vacuum-separated ZrO2 (111) slab containing 6 cation layers and constructed from the monoclinic structure (space group P21/c), 2 Zr of the second cation layer replaced by La, with 1 O vacancy, per 49 Å² cell, no adsorbates / r2SCAN+rVV10 (remark: not checked against measurements) / mean change on doping in the bond vectors of cation layer 1, counted from the face near the dopants: 0.59 angstrom / mean change on doping in the bond vectors of cation layer 2, counted from the face near the dopants: 0.50 angstrom / mean change on doping in the bond vectors of cation layer 3, counted from the face near the dopants: 0.24 angstrom / mean change on doping in the bond vectors of cation layer 4, counted from the face near the dopants: 0.12 angstrom / mean change on doping in the bond vectors of cation layer 5, counted from the face near the dopants: 0.06 angstrom / mean change on doping in the bond vectors of cation layer 6, counted from the face near the dopants: 0.03 angstrom
freestanding Hf0.5Zr0.5O2 membrane with (101) faces and 6 cation layers, derived from the tetragonal P42/nmc polymorph, indexed on the 3.6 × 3.6 × 5.2 Å cell, Hf and Zr in alternate planes, clean, 2 La-for-Hf substitution and 1 O vacancy per surface cell of 45 Å², dopants in the middle layers / r2SCAN+rVV10 (remark: not checked against measurements; includes the doped film's leaving its phase) / average change in bond vectors upon doping, cation layer 1 counted inward from the surface, mean over both sides: 0.52 angstrom / average change in bond vectors upon doping, cation layer 2 counted inward from the surface, mean over both sides: 0.52 angstrom / average change in bond vectors upon doping, cation layer 3 counted inward from the surface, mean over both sides: 0.52 angstrom
vacuum-separated HfO2 (001) slab containing 6 cation layers and constructed from the monoclinic structure (space group P21/c), p(2×1), clean surfaces, 2 substitutional Gd at Hf sites with 1 O vacancy per 53 Å² cell, dopants in the middle of the film / r2SCAN+rVV10 (remark: not checked against measurements; the doped film is only metastable) / average change in bond vectors upon doping, cation layer 1 counted inward from the surface, mean over both sides: 0.07 angstrom / average change in bond vectors upon doping, cation layer 2 counted inward from the surface, mean over both sides: 0.12 angstrom / average change in bond vectors upon doping, cation layer 3 counted inward from the surface, mean over both sides: 0.34 angstrom
freestanding ZrO2 membrane with (101) faces and 6 cation layers, derived from the tetragonal P42/nmc polymorph, indexed with a = 3.6 Å, b = 3.6 Å, c = 5.2 Å, no adsorbates, Be-doped in the second cation layer, 1 Be on Zr sites and 1 O vacancy per 45 Å² cell / r2SCAN+rVV10 (remark: not checked against measurements; the doped film is only metastable) / mean change on doping in the bond vectors of cation layer 1, counted from the face near the dopants: 0.55 angstrom / mean change on doping in the bond vectors of cation layer 2, counted from the face near the dopants: 0.53 angstrom / mean change on doping in the bond vectors of cation layer 3, counted from the face near the dopants: 0.18 angstrom / mean change on doping in the bond vectors of cation layer 4, counted from the face near the dopants: 0.05 angstrom / mean change on doping in the bond vectors of cation layer 5, counted from the face near the dopants: 0.03 angstrom / mean change on doping in the bond vectors of cation layer 6, counted from the face near the dopants: 0.06 angstrom
freestanding HfO2 membrane with (101) faces and 6 cation layers, derived from the tetragonal P42/nmc polymorph, indexed on a 3.6 × 3.6 × 5.2 Å cell, with 2 H2O taken up on each face, doped with 1 Al for Hf and 1 interstitial H per 45 Å² cell, dopants in the outermost cation layer at the face with the lower vacuum level before doping / r2SCAN+rVV10 (remark: not checked against measurements; the doped film is only metastable; sensitive to the arrangement of H) / mean doping-induced bond-vector change in cation layer 1 from the face with the higher pre-doping vacuum level: 0.07 angstrom / mean doping-induced bond-vector change in cation layer 2 from the face with the higher pre-doping vacuum level: 0.14 angstrom / mean doping-induced bond-vector change in cation layer 3 from the face with the higher pre-doping vacuum level: 0.21 angstrom / mean doping-induced bond-vector change in cation layer 4 from the face with the higher pre-doping vacuum level: 0.24 angstrom / mean doping-induced bond-vector change in cation layer 5 from the face with the higher pre-doping vacuum level: 0.20 angstrom / mean doping-induced bond-vector change in cation layer 6 from the face with the higher pre-doping vacuum level: 0.38 angstrom
Pca2_1 ZrO2 (010) slab in vacuum (6 cation layers), polar axis [001], bare (2×1) slab, 1 Sr on Zr sites and 1 oxygen vacancy per 54 Å², dopants in the 2nd cation layer / r2SCAN+rVV10 (remark: not checked against measurements) / mean change on doping in the bond vectors of cation layer 1, counted from the face near the dopants: 0.59 angstrom / mean change on doping in the bond vectors of cation layer 2, counted from the face near the dopants: 0.77 angstrom / mean change on doping in the bond vectors of cation layer 3, counted from the face near the dopants: 0.55 angstrom / mean change on doping in the bond vectors of cation layer 4, counted from the face near the dopants: 0.28 angstrom / mean change on doping in the bond vectors of cation layer 5, counted from the face near the dopants: 0.09 angstrom / mean change on doping in the bond vectors of cation layer 6, counted from the face near the dopants: 0.03 angstrom
a free-standing (001) film of 6 cation layers cut from polar orthorhombic (Pca21) ZrO2, polar axis c, 1×2 cell, with 2 × (OH⁻ added on the positive face and H⁺ added on the negative face), doped with 1 Ba for Zr and 1 O vacancy per 53 Å² cell, dopants in the outermost cation layer at the polarization's negative face / r2SCAN+rVV10 (remark: not checked against measurements; includes a lasting rearrangement of the host) / average change in bond vectors upon doping, cation layer 1 counted from the polarization-positive face: 0.00 angstrom / average change in bond vectors upon doping, cation layer 2 counted from the polarization-positive face: 0.01 angstrom / average change in bond vectors upon doping, cation layer 3 counted from the polarization-positive face: 0.02 angstrom / average change in bond vectors upon doping, cation layer 4 counted from the polarization-positive face: 0.06 angstrom / average change in bond vectors upon doping, cation layer 5 counted from the polarization-positive face: 0.31 angstrom / average change in bond vectors upon doping, cation layer 6 counted from the polarization-positive face: 0.66 angstrom
a free-standing (001) film of 6 cation layers cut from antipolar orthorhombic (Pbca) HfO2, indexed on a 10.0 × 5.2 × 5.0 Å cell, bare, doped with 1 Ti for Hf per 52 Å² cell, dopants in the outermost cation layer / r2SCAN+rVV10 (remark: not checked against measurements) / mean change on doping in the bond vectors of cation layer 1, counted from the face near the dopants: 0.20 angstrom / mean change on doping in the bond vectors of cation layer 2, counted from the face near the dopants: 0.09 angstrom / mean change on doping in the bond vectors of cation layer 3, counted from the face near the dopants: 0.03 angstrom / mean change on doping in the bond vectors of cation layer 4, counted from the face near the dopants: 0.01 angstrom / mean change on doping in the bond vectors of cation layer 5, counted from the face near the dopants: 0.01 angstrom / mean change on doping in the bond vectors of cation layer 6, counted from the face near the dopants: 0.00 angstrom